r²SCAN+rVV10 run on C6H3N2SBr in P-1 finished: V_zz at the S nucleus = 19.7 ×10²¹ V/m², electric field gradient asymmetry η at the sulfur nucleus = 0.01, S NQCC (absolute value) = 33.0 MHz, highest nuclear quadrupole resonance frequency of sulfur = 16.5 MHz, V_zz at the Br nucleus = 75.1 ×10²¹ V/m², electric field gradient asymmetry η at the bromine nucleus = 0.10
r²SCAN+U+rVV10 run on Sn2VF8 in C2/m finished: V_zz at the Sn nucleus = -14.9 ×10²¹ V/m², electric field gradient asymmetry η at the tin nucleus = 0.39, V_zz at the V nucleus = 3.76 ×10²¹ V/m², electric field gradient asymmetry η at the vanadium nucleus = 0.06, V NQCC (absolute value) = 4.73 MHz, highest nuclear quadrupole resonance frequency of vanadium = 1.01 MHz